DFT results

ScAgSe2 (No. 160) ([0001] axis strained uniaxially by +3%) was studied in DFT (LDA), where its volume equals 22.3 Å³/atom.